First-principles data

compound; space group; case; experimental value; theory; remark; result
KMnAs; #129; point defect V_{K}⁰, vs. pure elements, 24 atoms/cell; -; DFT-PBEsol; -; formation enthalpy 1.04 eV
chromium disilicide (CrSi2); #139; point defect Re_{Cr}, 1-in-9 replacement; -; SevenNet-l3i5 (machine-learned potential); -; ΔE_sub 0.81 eV
chromium diantimonide (CrSb2); #58; -; ordered moment 1.94 μB (marcasite/loellingite type, for Cr, 4 K, neutron diffraction); DFT-PBE; not the ground state; "N(E) within ~0.4 eV of EF 0.474 states/eV per atom; near-EF spin polarization -8.20 %; largest local spin magnetic moment μ_spin 2.832 μB"
nickel monotelluride (NiTe); -; film with its surfaces parallel to the (10-10) planes, roughly 10 angstroms thick; -; DFT (LDA); -; N(E) within ~0.2 eV of EF 0.582 states/eV per atom
hexagonal-diamond germanium; #194; (10-10)-oriented surface, H-terminated 3.5 Å slab; -; DFT-HSE06; -; E_vac − E_CBM 3.08 eV
W3Mo2Si10; Fmmm; (010) surface, 7.9 Å film; -; DFT-PBE; -; workfunction 4.47 eV
cadmium dibromide (CdBr2); -; two-dimensional structure; -; DFT-r2SCAN; -; ionisation energy 7.63 eV
Hf5S9Se; #156; point defect V_{S}⁰ (site 8 of 9), supercell of 45 atoms; -; rev-vdW-DF2; -; "calculated largest eigenvalue gap in the neighborhood of the Fermi level 0.387 eV; calculated HOMO-LUMO energy gap ΔEHL 0.000 eV"